DFT results

We ran r2SCAN meta-GGA on Cu2HgGeTe2S2 (space group C2, #5) and found that its density is 6.22 g/cm^3 and its atomisation energy per atom is 3.06 eV per atom.

When Sc2ZnN (space group Cmcm, #63) is calculated with r2SCAN meta-GGA, the density is 4.67 g/cm^3, the energy relative to competing phases is 56 meV atom⁻¹, the atomisation energy per atom is 4.82 eV per atom and the DOS at the Fermi level is 0.44 per eV per atom.

When CsIn5S8 (space group C2/m, #12) is calculated with r2SCAN+rVV10, the density is 4.78 g/cm^3, the energy relative to competing phases is -5 meV atom⁻¹ and the atomisation energy per atom is 3.68 eV per atom.

When FePt4 (space group I4/m, #87) is calculated with r2SCAN meta-GGA, the density is 18.71 g/cm^3, the energy relative to competing phases is 66 meV atom⁻¹, the atomisation energy per atom is 5.67 eV per atom and the DOS at the Fermi level is 0.99 per eV per atom.

When ErNiGa4 (space group Cmcm, #63) is calculated with DFT (PBEsol), the density is 8.59 g/cm^3, the energy relative to competing phases is -4 meV atom⁻¹ and the DOS at the Fermi level is 0.31 per eV per atom.

When InSbTe2 (space group R-3m, #166) is calculated with r2SCAN+rVV10, the density is 6.52 g/cm^3, the energy relative to competing phases is 89 meV atom⁻¹, the atomisation energy per atom is 2.81 eV per atom and the DOS at the Fermi level is 0.05 per eV per atom.

We ran r2SCAN meta-GGA on Mg6Al7 (space group R-3m) and found that its density is 2.25 g/cm^3, its energy relative to competing phases is 4 meV atom⁻¹, its atomisation energy per atom is 2.74 eV per atom and its DOS at the Fermi level is 0.37 per eV per atom.

We ran r2SCAN+rVV10 on Nb5Se2 (space group I4/mmm, #139) and found that its density is 7.83 g/cm^3, its energy relative to competing phases is 14 meV atom⁻¹, its atomisation energy per atom is 6.14 eV per atom and its DOS at the Fermi level is 0.62 per eV per atom.

We ran r2SCAN meta-GGA on Nd6RuO12 (space group R-3, #148) and found that its density is 6.70 g/cm^3 and its energy relative to competing phases is 34 meV atom⁻¹.

When trigonal GeSb4Te7 is calculated with r2SCAN+D4, the density is 6.30 g/cm^3 and the energy relative to competing phases is 4 meV atom⁻¹. As measured, GeSb4Te7 (P-3m1) has a density of 6.503 g/cm³ (trigonal, calculated from lattice parameters).

We ran r2SCAN+rVV10 on Sc4TiN5 (space group I4/mmm) and found that its density is 4.54 g/cm^3, its energy relative to competing phases is 15 meV atom⁻¹, its atomisation energy per atom is 6.78 eV per atom and its DOS at the Fermi level is 0.15 per eV per atom.

When Cd4ZnS5 (space group R3m, #160) is calculated with r2SCAN+rVV10, the density is 4.70 g/cm^3, the energy relative to competing phases is 24 meV atom⁻¹ and the atomisation energy per atom is 3.04 eV per atom.

When chalcopyrite AgGaS2 is calculated with r2SCAN meta-GGA, the density is 4.66 g/cm^3, the energy relative to competing phases is -71 meV atom⁻¹ and the atomisation energy per atom is 3.54 eV per atom. As measured, it has a density of 4.7 g/cm³ (chalcopyrite, 298 K).

When MgIr6Al5 (space group Immm, #71) is calculated with r2SCAN meta-GGA, the density is 13.43 g/cm^3, the energy relative to competing phases is -16 meV atom⁻¹, the atomisation energy per atom is 6.19 eV per atom and the DOS at the Fermi level is 0.10 per eV per atom.

When La2CoAg (space group P2_1/m, #11) is calculated with r2SCAN+rVV10, the density is 7.30 g/cm^3, the energy relative to competing phases is 66 meV atom⁻¹, the atomisation energy per atom is 4.24 eV per atom and the DOS at the Fermi level is 0.58 per eV per atom.

We ran r2SCAN+rVV10 on Cd(C6H6PO2)Cl·H2O (space group C2/c, #15) and found that its density is 2.39 g/cm^3, its energy relative to competing phases is 132 meV atom⁻¹ and its atomisation energy per atom is 4.59 eV per atom.